First-principles data

crystal  symmetry  case  functional  result
AlAsGaN  P3m1, No. 156  -  DFT-PBE  density of states within about 0.2 eV of the Fermi level 0.148 states/eV per atom; mean Fermi velocity 4.049 10⁵ m/s
Ge2LuMgSc  Cmmm, No. 65  -  DFT-PBEsol  density of states within about 0.2 eV of the Fermi level 0.298 states/eV per atom
TaTiRu2  P4/mmm  +3% biaxial strain in the (100) plane, other dimensions held  DFT (LDA)  density of states within about 0.2 eV of the Fermi level 0.853 states/eV per atom; energy relative to the unstrained cell 45.79 meV/atom; mean in-plane stress, positive in tension 15.60 GPa
B32 GaLi  -  -  DFT-PBEsol  density of states within about 0.2 eV of the Fermi level 0.175 states/eV per atom; mean Fermi velocity 5.129 10⁵ m/s